Calculated properties

the interface of Ga0.625Al0.375N with Al0.75In0.25N, (0001) orientation, at the in-plane lattice constant of Al0.0625Ga0.9375N was studied in HSE06 + SOC, where its theoretical first layer's gap equals 3.91 eV and its theoretical second layer's gap equals 3.57 eV.